monoclinic AgCa2Ge2 (C2/m) was studied in r²SCAN, where its mean Bader charge (Ca) equals 1.38 e, its mean Bader charge (Ag) equals -0.59 e and its mean Bader charge (Ge) equals -1.08 e.
Within HSE06, monoclinic K2TeSe4 (C2/m) is found to have a calculated least direct gap of 1.64 eV, a calculated band gap with spin-orbit coupling of 1.44 eV and a calculated least direct gap with spin-orbit coupling of 1.62 eV.
Within r2SCAN+U, monoclinic Np2InF8 (C2/m) is found to have a net magnetic moment of 0.00 μB/atom.
orthorhombic Pd2Sc (Pnma) was studied in r²SCAN, where its permittivity at 633 nm (ε1) equals 3.2 and its permittivity at 633 nm (ε2) equals 17.
Within r²SCAN, monoclinic Cu2Pt3Pd2 (C2/m) is found to have a nearest neighbours (Pd–Cu) of 2.64 Å and a nearest neighbours (Pt–Cu) of 2.67 Å.
orthorhombic DyGdSe2I2 (Pmm2) was studied in r2SCAN+rVV10, where its electron mass (along b) equals 2.7 m_e, its electron mass (along a) equals 5.0 m_e and its electron mass (along c) equals 12 m_e.
Within r²SCAN, trigonal ZnAu2Sc3 (P-3m1) is found to have a mean Bader basin volume (Sc) of 11.4 Å³, a mean Bader basin volume (Au) of 29.6 Å³ and a mean Bader basin volume (Zn) of 21.4 Å³.
Within r2SCAN+U, Cr2MoF8 (C2/m) is found to have a magnetisation of 0.34 T and a spin polarisation at Fermi level of 100 %.
Within r²SCAN, Ba4Pt (Pm-3m) is found to have a colour CIELAB (L*) of 78, a colour CIELAB (a*) of 1, a colour CIELAB (b*) of 20 and a colour CIELAB (C*) of 20.
Hf6RuTe2 (P-62m) was studied in r²SCAN, where its mean Bader basin volume (Hf) equals 17.6 Å³, its mean Bader basin volume (Ru) equals 24.8 Å³ and its mean Bader basin volume (Te) equals 28.9 Å³.
Within r2SCAN+rVV10, LaCrC (P4/nmm) is found to have an absorption of a small sphere in water (400 to 700 nm) of 17 μm²/μm³ and an absorption of a small sphere in water (700 to 1350 nm) of 6.9 μm²/μm³.
Within r²SCAN, LuTaO4 (I41/a) (remark: elastically unstable) is found to have a density of 9.80 g/cm³. Experimentally, LuTaO4 (phase not stated) has a density of 9.75 g/cm³.
Within r2SCAN+rVV10, tetragonal antimony trichloride difluoride (SbCl3F2) (I-4) is found to have an electron density of states mass of 0.75 m_e, an effective density of conduction states at 300 K of 1.6e+19 per cm³, a distance to the next conduction band of 0.93 eV, a hole mass of 48 m_e, a hole density of states mass of 12 m_e and an effective density of valence states at 300 K of 1e+21 per cm³.
rhombohedral Mg15Sc2Ba2 (R-3m) was studied in r²SCAN, where its volume equals 27.0 Å³/atom.
Within r2SCAN+rVV10, NaAcTe2 (R-3m) is found to have an electron mass (in the ab plane) of 0.43 m_e and an electron mass (along c) of 0.49 m_e.
L21 SnCuRh2 was studied in r²SCAN, where its states at the Fermi level per eV per atom of its element (Rh 4d) equals 0.60, its states at the Fermi level per eV per atom of its element (Cu 3d) equals 0.15, its states at the Fermi level per eV per atom of its element (Sn 5s) equals 0.020 and its states at the Fermi level per eV per atom of its element (Sn 5p) equals 0.11.